DFT results

With PBEsol, we obtain for the band of the N-C stretch of CH2 bonded to C and N (mixed with the rock of CH3 bonded to C; the lower in wavenumber of 2 such; 2 modes per cell) at the reacting site after the step Hf(NEtMe)4 → Hf(NEtMe)3* + NEtMe* on clean (100) face of silicon with p(2×2)-ordered buckled dimers (cell area 1.2 nm²) (remark: not checked against measurements; the product may have lower forms; rough, from few k-points) an infrared band strength per cell, summed over the two in-plane axes of 99 km/mol. With PBEsol, we obtain for the band of the O-H stretch of OH bonded to Hf and Si (one mode per cell) at the reacting site before the step Hf-O-H* + ZrCl4 → Hf-O-ZrCl3* + HCl (earlier: HfCl4 binds at O-H and loses Cl as HCl, then H2O replaces the grafted group's Cl with OH, releasing HCl (three times)) on SiO₂(101) (α-cristobalite, 4.9 single silanols/nm²) (cell area 1.6 nm²) (remark: not checked against measurements; rough, from few k-points) an infrared band strength per cell, summed over the two in-plane axes of 170 km/mol. With r²SCAN+rVV10, we obtain for the band of the bend of NH bonded to two Si (one mode per cell) at the reacting site after the step N-MoF5* + NH3 → N-MoF4(NH2)* + HF (earlier: MoF6 binds at N-H and loses F as HF; one surface proton had also moved) on β-Si3N4(0001) with 6.0 NH2 and 6.0 NH per nm² (1.5 nm² cell) (remark: not checked against measurements; the product may have lower forms) a per-cell infrared absorption intensity for light polarized normal to the surface of 1.8 km/mol.